Task: estimate the DFT-HSE06 result for cubic La2O3 (Ia-3) (remark: doubtful: it includes the strain energy of another functional's geometry).
Answer: ΔE_f -3.61 eV/atom
In experiments on La2O3 (hexagonal, P-3m1), the formation enthalpy is -428.7 kcal/mol (298.15 K).

Q: What does optB88-vdW give for a nanosheet of W3Mo2S7Se3 (#8) (1L)?
A: The ΔE_f is -0.85 eV/atom.

Task: estimate the PET-MAD-S 1.6 (machine-learned potential) result for the titanium ruthenium tin germanide Ti4Ru8Sn3Ge (#221).
Answer: ΔE_f -0.68 eV/atom

Task: estimate the DFT-r2SCAN result for the Ti-Co compound Ti5Co (#194).
Answer: ΔE_f -0.05 eV/atom